| Formula | Symmetry | Functional | Formation energy [eV per atom] |
|---|---|---|---|
| FrFeF3 | C2/m, no. 12 | r²SCAN+U | -2.71 |